Na2O in Pnma by PBE => mass density 2.504 g/cm³, nearest-neighbor distance averaged over all atoms 2.371 Å, lattice constant a 6.127 Å, lattice constant b 3.755 Å, unit-cell edge length c 7.147 Å, shortest Na nearest-neighbor distance 2.367 Å [lab value: Na2O (Fm-3m): density 2.36 g/cm³]
Li4YNbO6 in C2 by PBEsol => mass density 4.194 g/cm³, nearest-neighbor distance averaged over all atoms 2.041 Å, lattice constant a 5.267 Å, lattice constant b 9.159 Å, unit-cell edge length c 5.357 Å, conventional-cell β 110.5 deg
TiO2 in Pnma by PBEsol => mass density 2.664 g/cm³, nearest-neighbor distance averaged over all atoms 1.827 Å, lattice constant a 5.934 Å, lattice constant b 3.731 Å, unit-cell edge length c 8.992 Å, shortest Ti nearest-neighbor distance 1.773 Å [lab value: TiO2 (rutile, P42/mnm): density 4245 kg/m³ (calculated from lattice parameters)]
K2WCl6 in Fm-3m by PBE => mass density 3.163 g/cm³, nearest-neighbor distance averaged over all atoms 2.638 Å, lattice constant a 9.990 Å, ⟨d⟩ from the K site to its 12 NNs 3.534 Å [lab value: a = 9.88 Å (K2PtCl6 type)]
W2PtAl5 in P4/mmm by PBEsol => mass density 9.631 g/cm³, nearest-neighbor distance averaged over all atoms 2.714 Å, lattice constant a 3.838 Å, unit-cell edge length c 8.165 Å, ⟨d⟩ from the Pt site to its 12 NNs 2.742 Å
WHfO4 in Cmmm by PBE => mass density 9.689 g/cm³, nearest-neighbor distance averaged over all atoms 2.045 Å, lattice constant a 6.819 Å, lattice constant b 6.997 Å, unit-cell edge length c 3.063 Å, ⟨d⟩ from the Hf site to its 6 NNs 2.080 Å
SrAsFeReO6 in R3 by PBE => mass density 6.235 g/cm³, nearest-neighbor distance averaged over all atoms 1.966 Å, lattice constant a 5.686 Å, unit-cell edge length c 14.28 Å, ⟨d⟩ from the Re site to its 3 NNs 1.892 Å
Na3LiFe4S8 in P1 by PBE => mass density 2.588 g/cm³, nearest-neighbor distance averaged over all atoms 2.330 Å, lattice constant a 6.400 Å, lattice constant b 6.641 Å, unit-cell edge length c 8.390 Å, mean first-shell distance ⟨R⟩ for the S site 2.294 Å
YGe2InTe5 in P3m1 by rev-vdW-DF2 => mass density 6.044 g/cm³, nearest-neighbor distance averaged over all atoms 2.955 Å, lattice constant a 4.275 Å, unit-cell edge length c 17.13 Å, ⟨d⟩ from the Y site to its 6 NNs 3.077 Å
ScNi2 in Fd-3m, under biaxial strain of +1% in the (001) plane by PBEsol => mass density 6.760 g/cm³, nearest-neighbor distance averaged over all atoms 2.540 Å, min. Ni–1NN distance 2.408 Å, longest Ni bond length in the first coordination shell 2.433 Å, lattice strain perpendicular to the (001) planes -1.110 %
Sn3Si in P-4m2 by r²SCAN => mass density 5.136 g/cm³, nearest-neighbor distance averaged over all atoms 2.686 Å, lattice constant a 4.435 Å, unit-cell edge length c 6.317 Å, ⟨d⟩ from the Sn site to its 4 NNs 2.750 Å
Lu2S2Se in P-3m1 by PBE+D3(BJ) => mass density 5.428 g/cm³, nearest-neighbor distance averaged over all atoms 2.550 Å, lattice constant a 4.173 Å, unit-cell edge length c 10.00 Å, ⟨d⟩ from the Lu site to its 4 NNs 2.567 Å